Simulation summary

According to DFT (LDA), triclinic C₄Br₄S₃ in P1̄ (-0.75% biaxial strain in the (010) plane) has a theoretical band gap of 1.26 eV.